DFT results

amorphous oxide of Ga and Zn in the atomic ratio 1:5, O atom (bonded to 1 Ga and 3 Zn; 2.66 Å from the defect) at an O vacancy holding two H (charge 0; as two H on metals; the missing O was bonded to 4 Zn; nearest metals Zn at 2.0 Å, Zn at 2.1 Å, Zn at 2.4 Å, Zn at 2.8 Å and Zn at 2.9 Å) by HSE06 on r2SCAN geometries (remark: such values missed their lab check; a learned potential made the glass; includes a lasting rearrangement of the glass) => quadrupole coupling C_Q of ¹⁷O 2.94 MHz
amorphous oxide of Ga and Zn in the atomic ratio 5:1, O atom (of a hydroxyl; neighbours Ga at 1.86 Å (which has 4 O), Ga at 1.89 Å (4 O); H at 1.001 Å; 1.0 Å from the defect) at an O vacancy holding two H (charge +2; as one H on metal and a hydroxyl; the missing O was bonded to 3 Ga; nearest metals Ga at 1.6 Å, Ga at 2.6 Å, Ga at 3.0 Å, Ga at 3.3 Å and Ga at 3.3 Å) by r2SCAN (remark: such values missed their lab check; a learned potential made the glass) => quadrupole coupling C_Q of ¹⁷O 5.28 MHz, field-gradient asymmetry η 0.54
amorphous In-Zn oxide (In:Zn = 1:5), O atom (bonded to 1 In and 2 Zn; to 1 In and 3 Zn without the defect; 3.32 Å from the defect) at interstitial H (charge -1; as a hydroxyl; nearest metals Zn at 2.0 Å, Zn at 2.3 Å, Zn at 2.5 Å, Zn at 2.5 Å and Zn at 2.8 Å) by LAK on r2SCAN geometries (remark: such values missed their lab check; a learned potential made the glass; it may ionize in a larger cell; metals trap two of the electrons, and in HSE06 such forms are almost never as stable as charge +1) => quadrupole coupling C_Q of ¹⁷O 3.67 MHz
amorphous In-Ga-Zn oxide (In:Ga:Zn = 2:3:1), O atom (bonded to 1 In, 1 Ga and 2 Zn; 3.93 Å from the defect) at interstitial H (charge -1; as H on metal; nearest metals In at 1.9 Å, In at 2.0 Å, Ga at 3.0 Å, Ga at 3.2 Å and In at 3.4 Å) by r2SCAN (remark: such values missed their lab check; a learned potential made the glass; the structure isn't a minimum in HSE06; usually not the lowest form at this charge) => quadrupole coupling C_Q of ¹⁷O -3.10 MHz, field-gradient asymmetry η 0.49
amorphous In-Zn oxide (In:Zn = 1:3), O atom (bonded to 1 In and 3 Zn at 1.85 to 2.13 Å), defect-free, quenched sample 6 by r2SCAN with semicore states (remark: such values missed their lab check; a learned potential made the glass) => quadrupole coupling C_Q of ¹⁷O 2.76 MHz
amorphous oxide of In and Ga in the atomic ratio 2:1, O atom (bonded to 4 In at 2.08 to 2.47 Å), no defects, quench #8 by LAK on r2SCAN geometries (remark: such values missed their lab check; a learned potential made the glass) => quadrupole coupling C_Q of ¹⁷O -1.54 MHz
amorphous oxide of Ga and Zn in the atomic ratio 1:2, O atom (bonded to 1 Ga and 2 Zn; 3.44 Å from the defect) at an O vacancy holding one H (charge -1; as H on metal; the missing O was bonded to 1 Ga and 3 Zn; nearest metals Zn at 1.3 Å, Ga at 1.7 Å, Zn at 2.0 Å, Zn at 2.1 Å and Zn at 3.2 Å) by r2SCAN (remark: such values missed their lab check; a learned potential made the glass; it may ionize in a larger cell; metals trap two of the electrons, and in HSE06 such forms are almost never as stable as charge +1) => quadrupole coupling C_Q of ¹⁷O 4.21 MHz, field-gradient asymmetry η 0.58
amorphous In-Ga-Zn oxide (In:Ga:Zn = 5:1:3), O atom (bonded to 2 In and 1 Ga; 2.45 Å from the defect) at an O vacancy holding two H (charge 0; as two H on metals; the missing O was bonded to 2 In, 1 Ga and 1 Zn; nearest metals Zn at 2.1 Å, Ga at 2.1 Å, In at 2.2 Å, In at 2.3 Å and In at 3.4 Å) by LAK on r2SCAN geometries (remark: such values missed their lab check; a learned potential made the glass) => quadrupole coupling C_Q of ¹⁷O 4.19 MHz